First-principles data

β-Si3N4(0001) with 6.0 NH2 and 6.0 NH per nm², band of the symmetric N-H stretch of hydrogen-bonded NH2 bonded to Si (one mode per cell) at the reacting site after the step Ru(chd)(CO)3 → Ru(chd)(CO)2* + CO (chd = 1,3-cyclohexadiene), 1.5 nm² cell
functional: DFT-PBEsol
remark: the product may have lower forms
bond length averaged over the stretching bonds: 1.020 angstrom

(101)-oriented alpha-cristobalite SiO2 with 4.9 Q3 Si-OH surface sites per nm², band of the antisymmetric N-C stretch of CH3 bonded to N (mixed with the rock of CH3 bonded to N; one mode per cell) at the reacting site after the step O-Hf(C5H5)(NMe2)2* → O-HfH(C5H5)(NMe2)* + MeN=CH2 (earlier: HfCp(NMe2)3 binds at O-H and loses NMe2 as HNMe2), A_cell = 1.6 nm²
functional: DFT-PBEsol
remark: the product may have lower forms
bond length averaged over the stretching bonds: 1.446 angstrom

amorphous InGaZnO4 surface carrying 6.9 × 10¹⁴ OH/cm², band of the antisymmetric C-H stretch of CH3 bonded to Al (2 modes per cell) at the reacting site after the step O-H* + O-AlMe2* → (O)2AlMe* + CH4 (earlier: AlMe3 monomer binds at O-H and loses Me as CH4), A_cell = 1.2 nm²
functional: r2SCAN+rVV10
remark: one small patch, and a learned potential made the glass; the product may have lower forms
bond length averaged over the stretching bonds: 1.095 angstrom

otherwise H-terminated Si(001)-2×1, band of the symmetric Ge-H stretch of GeH3 bonded to Ge (one mode per cell) at the reacting site after the step Ge2H6(g) → Ge2H5* + H* (at the two atoms of one dimer (bare Si and bare Ge)), A_cell = 2.4 nm²
functional: DFT-PBEsol
remark: the product may have lower forms
bond length averaged over the stretching bonds: 1.538 angstrom